Simulation summary

Crystal; Symmetry; Case; Method; Remark; Result
In/V co-substituted rutile TiO₂ (1 In and 1 V per 8 f.u., each replacing one Ti); -; lowest-energy config. found, stress = 0, SG P1, ideal rutile axes, a ≤ b; PBEsol; "not checked against measurements; the cell is polar, so this may be a frozen ferroelectric's response; undoped rutile TiO2 comes out much too soft; includes local shifts around the defects"; polarization P from ionic displacements and formal charges 16.4 μC/cm2
AlCl₄* → AlCl₃* + Cl* on Al/Co-terminated CoAl(110); -; -; optB88-vdW//rev-vdW-DF2; "this method puts whole depositions too far uphill; a bond is so stretched that an adsorbate may be little more than its pieces"; energy of reaction with all species adsorbed separately -0.01 eV
pseudomorphic Ru on Cu(111); -; -; PBEsol; the same calculation in r2SCAN+rVV10 missed its lab check on wetting; "formation energy per atom of monolayer 1 relative to the unstrained bulk metal (negative = wetting) 0.94 eV; incremental formation energy per atom of layer 2 vs. unstrained bulk metal 0.23 eV; incremental formation energy per atom of layer 3 vs. unstrained bulk metal 0.34 eV; formation energy of the first monolayer per unit area, from the bulk metal and the bare substrate 2.73 J m⁻²; Eb(1 ML) = (E_slab + N E_atom − EML/slab)/N 6.83 eV; energy per film atom to move the first monolayer from on top of the substrate to just below its top layer -0.09 eV"
NaCl-type tin monophosphide; -; relaxed using the r2SCAN functional; r²SCAN + Boltzmann transport with a constant mean free path; this method missed its lab check; "apparent carrier concentration from the magnitude of the mean Hall coefficient at 295 K 2.64 ×10²² cm⁻³; Hall-effect mobility at 295 K per nm of carrier mean free path 2.58 cm2/V·s"
zinc-blende-type AlN alloyed with Sc at a cation fraction of 41.7%; -; fully relaxed, single Al₂₈Sc₂₀N₄₈ SQS; HSE06 on r²SCAN+rVV10 geometries; not checked against measurements; "valence-band maximum relative to that of the wurtzite phase, aligned at the anions -0.16 eV; ΔCBM vs. wurtzite, anion alignment -0.80 eV"
a-InZnO (In:Zn = 1:3); -; "O atom (bonded to 2 In and 2 Zn; 3.05 Å from the defect) (the lower in coupling of 2 such) at an O vacancy holding one H (charge +1; as H on metal; the missing O was bonded to 1 In and 3 Zn; nearest metals Zn at 2.0 Å, Zn at 2.0 Å, In at 2.4 Å, Zn at 2.4 Å and Zn at 3.2 Å)"; r2SCAN; "such values missed their lab check; a learned potential made the glass"; "¹⁷O quadrupolar coupling constant C_Q -0.78 MHz; electric field gradient asymmetry parameter 0.74"
InP (F-43m) with 6.25% of the P atoms replaced by Te (1.2×10²¹ cm⁻³); -; periodically arranged neutral impurities, cell dimensions from r2SCAN+rVV10 for the undoped crystal, no spin-orbit interaction; LAK on r²SCAN geometries; the same calculation in HSE06 missed its lab check; theoretical change in the gap between the host-like VBM and CBM on doping 0.021 eV
gaseous IrCp(chd); -; chd: 1,3-cyclohexadiene; ωB97M-V//PBE0-D3(BJ); -; spin multiplicity 2S+1 of the electronic ground state 1
cleavage by HF in water of the Si–N bond of a corner Si(NH₂)-NH unit in the silicon nitride cage cluster Si₄(NH)₆ with its remaining corners capped by H; -; direct reaction in 1 M etchant without forming an adduct, 3 extra explicit solvent waters; PBE0-D3(BJ)/SMD//B3LYP-D4; this method missed its lab check; "Gibbs free energy of the reactant complex relative to the separated reactants at 25 °C -1.6 kJ/mol; free energy of activation (ΔG‡) measured from the separate reactants for replacing the Si-N bond with Si-F at 25 °C 12.3 kJ/mol; product-complex free energy at 25 °C, referenced to the free reactants -104.0 kJ/mol"
regular Si-Si bond with added 2 H near the interface of SiO2 on Si(001) (model 2); -; at a depth of 1.9 Å in the Si from interface 1; HSE06; "one site in one model; the defect moves or rebonds away from this site; not checked against measurements"; "binding energy (positive if bound) relative to 2 separate atoms of interstitial H 7.0 Å into the Si (Fermi level at the VBM of Si) 1.75 eV; binding energy (positive if bound) relative to 2 separate atoms of interstitial H 7.0 Å into the Si (Fermi level at mid-gap of Si) 2.88 eV; binding energy (positive if bound) relative to 2 separate atoms of interstitial H 7.0 Å into the Si (Fermi level at the CBM of Si) 2.56 eV"
gaseous B(allyl)Me2; -; name: (allyl)dimethylborane; binary-encounter-Bethe (BEB) theory on Hartree-Fock orbitals with an ωB97M-V threshold; not checked against measurements; "total ionisation cross section σ_ion for 70 eV electrons 15.1 Å²; total ionisation cross section σ_ion for 100 eV electrons 14.6 Å²; total ionisation cross section σ_ion for 200 eV electrons 11.5 Å²; total ionisation cross section σ_ion for 500 eV electrons 6.69 Å²; total ionisation cross section σ_ion for 1000 eV electrons 4.04 Å²"
initially bare Ir(100), after adsorbing 27.2 H per nm²; -; reaction H(g) → H(surface), 1.18 nm² cell; rev-vdW-DF2//r²SCAN+rVV10; r2SCAN+rVV10 missed its lab check; mean differential reaction energy over the range from zero to this coverage -2.87 eV
amorphous Al2O3; -; reaction Al-O + H2 → Al-H + H-O of one molecule with one Al-O bond, at one 1.78 Å bond picked as typical, with the attacked Al bonded to 5 O, and the leaving O to 3 Al at angles of 129° and 136° to the bond; r²SCAN+rVV10; "not checked against measurements; a learned potential made the glass; the search is unsure in glasses with a metal"; relative energy ΔE of the reactant complex (free gas + empty glass = 0) 0.27 eV
gaseous HfCl3(OSiMe3); -; -; PBE0-D3(BJ); -; "distance from the central Hf to the ligand Cl atom 2.325 Å; distance from the central Hf to the ligand O atom 1.871 Å; IAO charge on the central Hf 1.34 e; Bader charge of the central Hf atom 2.50 e"
the aqueous conversion of [Ca(NO3)(H2O)6]⁺ (dodecahedral, singlet, ligand bound by 2 O) to [Ca(NO3)(H2O)7]⁺ (dodecahedral, singlet, ligand bound by 1 O); -; "balanced by liquid water; ligand, in any protonation state: nitrate"; ωB97M-V/SMD//B3LYP-D4 with 12 explicit outer waters and a learned potential's vibrations; "not checked against measurements; unsure by about 10 kJ/mol"; standard Gibbs energy change (ΔG°, 25 °C) 2.0 kJ/mol
amorphous 3:1:1 indium-gallium-zinc oxide; -; "O atom (bonded to 2 In and 1 Zn; to 3 In and 1 Zn without the defect; 2.57 Å from the defect) at an O vacancy holding one H (charge -1; as H on metal; the missing O was bonded to 2 In and 1 Ga; nearest metals Ga at 1.9 Å, In at 2.2 Å, In at 2.5 Å, In at 3.5 Å and In at 3.7 Å)"; HSE06 on r²SCAN geometries; "such values missed their lab check; a learned potential made the glass; it may ionize in a larger cell; metals trap two of the electrons, and in HSE06 such forms are almost never as stable as charge +1"; ¹⁷O quadrupolar coupling constant C_Q 2.75 MHz
[Ir(OH)₆]³⁻ trianion in the aqueous phase; -; octahedral, S = 0; ωB97M-V/SMD//B3LYP-D4 with no outer waters; -; Wiberg bond index (WBI) between Ir and the hydroxo ligand 0.41
ZrO₂ in the polar orthorhombic Pca2_1 phase; -; unstrained; PBEsol; -; "mean static relative permittivity at constant strain 26.4; static dielectric constant for E ∥ a (long axis), clamped cell 22.7; ε22(0), electronic plus ionic, at fixed strain 29.0; low-frequency dielectric constant along [001], the polar axis, at constant strain 27.4"
baddeleyite-type hafnium dioxide; -; Rh_Hf, spin state with total moment 3 μB for defect charge +2 and 2 μB for defect charge +1; DD-r²SCAN + one-dimensional multiphonon theory with HSE06 coupling; "the same atoms are lower as another defect; the spin is unsure; a lower electronic state was found; the host also self-traps holes; from an extrapolated curve; such values missed their lab check badly, and real capture can be far faster"; direct non-radiative multiphonon capture cross-section for holes at 300 K, defect initially in charge state +1 5e-19 cm²
InAl7N8; Cm; Ni on Al's site, an ordered alloy, on the 2a site with 4 N neighbours at a mean 1.91 Å; HSE06; "a charge may not be stable; this method missed its lab check"; q_min (lowest stable charge state) -2 e
amorphous 1:3:2 indium-gallium-zinc oxide; -; "Ga atom (bonded to 4 O; 2.64 Å from the defect) at interstitial H (charge -1; as a hydroxyl; nearest metals Ga at 2.5 Å, Zn at 2.5 Å, Ga at 2.6 Å, In at 3.0 Å and Zn at 3.4 Å)"; LAK on r²SCAN geometries; "such values missed their lab check; a learned potential made the glass; metals trap two of the electrons, and in HSE06 such forms are almost never as stable as charge +1; the sign means little, as η is near 1"; quadrupole interaction constant C_Q of the ⁷¹Ga nucleus -10.0 MHz
carbon; Fd3̄m; shear plane (111), shear direction [112̄], remaining stresses zero; RPBE; the same calculation in r2SCAN missed its lab check; ideal shear strength τ_max (first peak of true stress vs. strain) 89.1 GPa
amorphous InGaZnO4; -; "Zn atom (bonded to 4 O; 2.94 Å from the defect) at an O vacancy holding two H (charge 0; as two H on metals; the missing O was bonded to 3 In and 1 Zn; nearest metals In at 2.1 Å, In at 2.3 Å, Zn at 2.3 Å, In at 2.4 Å and Zn at 2.9 Å)"; LAK on r²SCAN geometries; "such values missed their lab check; a learned potential made the glass; includes a lasting rearrangement of the glass"; ⁶⁷Zn quadrupole coupling constant (C_Q) 16.9 MHz
aluminium; Fm3̄m; As_Al at the ISF on the (111) plane, referenced to the corresponding site in the bulk crystal; r²SCAN (VASP); not checked against measurements; "segregation energy in a hexagonally stacked layer 1.2 Å from the fault centre -0.104 eV; segregation energy in a cubic-stacked layer 3.5 Å from the fault centre -0.014 eV; segregation energy in a cubic-stacked layer 5.8 Å from the fault centre -0.025 eV; segregation energy in a cubic-stacked layer 10.4 Å from the fault centre 0.008 eV"